Computed values

Calculations on a neutral Al-on-S antisite (2-fold site) in Al2S3 [I41md] (40-atom cell) with HSE yield an average outward movement of the atoms coordinating the defect site of 0.094 Å and a largest atomic shift in the host crystal of 0.187 Å.
With r²SCAN, we obtain for a neutral Ga vacancy in Hf4GaN2 [P21/m] (28-atom cell) an average outward movement of the atoms coordinating the defect site of -0.117 Å and a largest atomic shift in the host crystal of 0.234 Å.
With r²SCAN, we obtain for neutral scandium on the rhodium site (ScRh) (site 1 of 3) in La₂ScRh₄P₃ [P4̄m2] (30-atom cell) an average outward movement of the atoms coordinating the defect site of 0.101 Å and a largest atomic shift in the host crystal of 0.120 Å.
Calculations on a neutral iodine monovacancy (VI) (next to 3 In, 1 Rb and 2 Tl) in RbTlIn₂I₄ [P2/m] (32-atom cell) with HSE yield an average outward movement of the atoms coordinating the defect site of -0.234 Å and a largest atomic shift in the host crystal of 0.715 Å.
With r2SCAN+rVV10, we obtain for neutral tungsten on the selenium site (WSe) (site 4 of 7) in W₃MoSSe₇ [Pm] (24-atom cell) an average outward movement of the atoms coordinating the defect site of -0.058 Å and a largest atomic shift in the host crystal of 0.102 Å.
Calculations on a neutral potassium monovacancy (VK) in trigonal K₂GeF₆ (27-atom cell) with GGA-PBEsol yield an average outward movement of the atoms coordinating the defect site of 0.048 Å and a largest atomic shift in the host crystal of 0.195 Å.
Calculations on neutral copper on the rhodium site (CuRh) (4-fold site) in Sc₂Rh₅CuB₂ [P4/mbm] (40-atom cell) with r²SCAN yield an average outward movement of the atoms coordinating the defect site of -0.011 Å and a largest atomic shift in the host crystal of 0.081 Å.
Calculations on a neutral Cu vacancy in PdCu2In [P4/mmm] (32-atom cell) with r²SCAN yield an average outward movement of the atoms coordinating the defect site of -0.008 Å and a largest atomic shift in the host crystal of 0.145 Å.
With r²SCAN, we obtain for a neutral Ti vacancy (site 2 of 4) in Ti6NbBi [Amm2] (32-atom cell) (remark: doubtful: the result may have an error that comes from the set-up or the analysis) an average outward movement of the atoms coordinating the defect site of -0.112 Å.
With r²SCAN, we obtain for a neutral Pd-on-Tl antisite in YPdTl [P31m] (27-atom cell) an average outward movement of the atoms coordinating the defect site of 0.012 Å and a largest atomic shift in the host crystal of 0.134 Å.
With r2SCAN+rVV10, we obtain for a neutral molybdenum monovacancy (v_Mo) (4-fold site) in Mo₃VS₄Te₄ [Imm2] (24-atom cell) an average outward movement of the atoms coordinating the defect site of -0.064 Å and a largest atomic shift in the host crystal of 0.713 Å.
Calculations on a neutral cobalt monovacancy (v_Co) in V₂Co₂Zn [P4/mbm] (30-atom cell) with r²SCAN yield an average outward movement of the atoms coordinating the defect site of -0.057 Å and a largest atomic shift in the host crystal of 0.176 Å.
Calculations on a neutral tungsten monovacancy (v_W) in VWMoRu [F4̄3m] (32-atom cell) with r²SCAN yield an average outward movement of the atoms coordinating the defect site of -0.013 Å and a largest atomic shift in the host crystal of 0.066 Å.
Calculations on a neutral V vacancy (6-fold site) in WVS3Te [P3m1] (36-atom cell) with rVV10 yield an average outward movement of the atoms coordinating the defect site of 0.400 Å and a largest atomic shift in the host crystal of 1.038 Å.
Calculations on a neutral aluminum monovacancy (VAl) (next to 6 Al, 3 Cu and 3 Nb) in NbMoCu₂Al₈ [P312] (36-atom cell) with r²SCAN yield an average outward movement of the atoms coordinating the defect site of -0.045 Å and a largest atomic shift in the host crystal of 0.414 Å.
With r²SCAN, we obtain for a neutral magnesium monovacancy (VMg) (site 1 of 5) in Mg₁₄GaSn [P4/mmm] (32-atom cell) an average outward movement of the atoms coordinating the defect site of -0.019 Å and a largest atomic shift in the host crystal of 0.047 Å.